According to HSE06@PBE, ordered Al0.5In0.5N (R3m, No. 160) (+2% isotropic strain within the (0001) plane) has a calculated energy band gap of 1.9 eV. In experiments on Al0.5In0.5N (alloy, wurtzite, P63mc), the optical gap is 2.56 eV (film, sputtered on sapphire, degenerate n-type 10^20-10^21 cm-3, Burstein-Moss shifted).
According to GGA-PBE, ordered Ba0.75Ca0.25F2 (Pm-3m, No. 221) has a volume of 19 Å³ per atom.